Calculated properties

LAK predicts that P<sub>Si</sub> (site 7 of 11) in SnSi<sub>11</sub> (space group P3m1) (on 1 of 44 sublattice sites) (remark: doubtful: it includes the strain energy of another functional's geometry) has a ΔE<sub>sub</sub> of 0.57 eV. PET-OMat-S (machine-learned potential) predicts that Ga<sub>Zn</sub> (site 5 of 7) in Zn<sub>7</sub>S<sub>4</sub>Se<sub>2</sub>Te (space group R3m) (on 1 of 21 sublattice sites) has a ΔE<sub>sub</sub> of 0.92 eV. MACE-MPA-0 (machine-learned potential) predicts that vanadium on the titanium site in ordered Hf<sub>0.75</sub>Ti<sub>0.25</sub>N (space group Pm-3m) (on 1 of 4 sublattice sites) has a ΔE<sub>sub</sub> of 1.34 eV. GGA-PBEsol gives S<sub>As</sub> in Ga<sub>3</sub>NPAs (space group P3m1) (on 1 of 4 sublattice sites) a ΔE<sub>sub</sub> of -0.84 eV. GGA-PBE predicts that Fe substituting for Pt in PtZnSn2 (space group P-3m1) (1 in 9) (remark: doubtful) has a ΔE<sub>sub</sub> of 1.76 eV. SevenNet-0+D3(BJ) (machine-learned potential) gives Sb<sub>Si</sub> in ordered Sn<sub>0.5</sub>Si<sub>0.5</sub>O<sub>2</sub> (space group Cmmm) (on 1 of 4 sublattice sites) a ΔE<sub>sub</sub> of 4.11 eV. r²SCAN predicts that Al<sub>Zn</sub> in L12 NbZn<sub>3</sub> (on 1 of 24 sublattice sites) (remark: doubtful: it includes the strain energy of another functional's geometry) has a ΔE<sub>sub</sub> of -0.74 eV. MACE-MPA-0 (machine-learned potential) predicts that Ga<sub>Si</sub> (site 5 of 5) in ordered Sn<sub>0.0625</sub>Ge<sub>0.0625</sub>Si<sub>0.875</sub> (space group P-42m) (on 1 of 28 sublattice sites) has a ΔE<sub>sub</sub> of 0.29 eV. SevenNet-l3i5 (machine-learned potential) gives Ta substituting for Cr in CrSi2 (space group I4/mmm) (1 in 9) a ΔE<sub>sub</sub> of 1.02 eV. PET-OMat-S (machine-learned potential) predicts that P substituting for Sn (next to 1 Ge and 3 Si) in Sn2Ge5Si (space group P3m1) (1 in 8) has a ΔE<sub>sub</sub> of 0.18 eV. r²SCAN predicts that C<sub>N</sub> in Hf<sub>3</sub>ZnN (space group Cmcm) (on 1 of 6 sublattice sites) (remark: doubtful) has a ΔE<sub>sub</sub> of 1.70 eV. GGA-PBEsol predicts that Ta substituting for Nb (site 2 of 2) in NbSiC2 (space group P3m1) (1 in 8) (remark: doubtful: it includes the strain energy of another functional's geometry) has a ΔE<sub>sub</sub> of -0.21 eV. GGA-PBEsol predicts that Ti substituting for Nb in VTaNbC3 (space group P3m1) (1 in 4) (remark: doubtful: the cells may differ in a second way, such as a distortion that only some of them made, so their differences needn't come from the stated change) has a ΔE<sub>sub</sub> of -0.85 eV. GGA-PBEsol gives Si<sub>Nb</sub> in NbZrO<sub>4</sub> (space group P-4m2) (-2.4% biaxial strain in the (001) plane, 1/4 doping) (remark: doubtful) a ΔE<sub>sub</sub> of -1.02 eV. GGA-PBEsol gives As substituting for S in zinc-blende ZnS (space group F-43m) (1 in 16) (remark: doubtful) a ΔE<sub>sub</sub> of 2.63 eV. r²SCAN gives Hf substituting for Ta (3-fold site) in Ta2Nb2C3 (space group R3m) (1 in 8) a ΔE<sub>sub</sub> of -0.37 eV. GGA-PBEsol predicts that Sn substituting for Si (site 3 of 6) in Si6CGe5 (space group Cm) (1 in 18) (remark: doubtful: it includes the strain energy of another functional's geometry) has a ΔE<sub>sub</sub> of 0.52 eV. GGA-PBE predicts that Bi<sub>Pb</sub> in PbB<sub>2</sub>GeO<sub>6</sub> (space group R-3) (on 1 of 4 sublattice sites) has a ΔE<sub>sub</sub> of 2.38 eV. PET-MAD-S 1.6 (machine-learned potential) predicts that In<sub>Ga</sub> in wurtzite gallium phosphide (on 1 of 18 sublattice sites) has a ΔE<sub>sub</sub> of 0.48 eV. rev-vdW-DF2 predicts that Zn<sub>Li</sub> in LiZrSiP (space group P4/nmm) (on 1 of 8 sublattice sites) (remark: doubtful: it includes the strain energy of another functional's geometry) has a ΔE<sub>sub</sub> of 0.93 eV. GGA-PBEsol predicts that Zr<sub>Y</sub> in YCoGa<sub>5</sub> (space group P4/mmm) (on 1 of 4 sublattice sites) (remark: doubtful: it includes the strain energy of another functional's geometry) has a ΔE<sub>sub</sub> of 0.28 eV. GGA-PBEsol predicts that Zn substituting for Mg (site 1 of 2) in Mg2SnSiN4 (space group I-4) (1 in 8) has a ΔE<sub>sub</sub> of 1.44 eV. r²SCAN gives I substituting for S (next to 3 Ta) in TaWS4 (space group P-6m2) (1 in 16) (remark: doubtful: it includes the strain energy of another functional's geometry) a ΔE<sub>sub</sub> of 0.70 eV. GGA-PBEsol predicts that N<sub>C</sub> in niobium indium carbide MAX phase (on 1 of 8 sublattice sites) has a ΔE<sub>sub</sub> of -0.90 eV.